Computed values

- (2×1)-reconstructed Si(100) surface with each dimer atom capped by a single I, etch step (*Si)2(*SiI)SiI + HF(g) → (*Si)2(*SiI)SiF + HI(g) (HF replacing I), 1.18 nm² cell: r2SCAN+rVV10 (remark: includes the strain of a crowded layer; its k-points omit Γ, so the gap may be too wide) slab HOMO energy vs. vacuum before the reaction step -5.53 eV, energy of the lowest unoccupied state of the initial slab, referenced to vacuum -4.13 eV, highest occupied eigenvalue of the reacted slab, referenced to the vacuum level, with no gas-phase products present -5.52 eV
- α-cristobalite SiO2(101) with a single-silanol surface concentration of 4.9 × 10¹⁴ cm⁻², reaction O-Ta(NMe2)4* + OH → O-Ta(NMe2)3(NMeCH2)* + H2O (hydrogen abstraction by a radical; following O-H* + Ta(NMe2)5 → O-Ta(NMe2)4* + HNMe2; the grafted Ta is bonded to one O of the surface), 1.63 nm² cell: r2SCAN+rVV10 slab HOMO energy vs. vacuum before reaction -5.06 eV, E_LUMO of the slab vs. vacuum (before the step) -1.26 eV, position of the slab's highest filled level on the vacuum scale following the reaction and release of any volatile product -3.30 eV, slab LUMO energy relative to vacuum after the reaction step (any gaseous product removed) -1.87 eV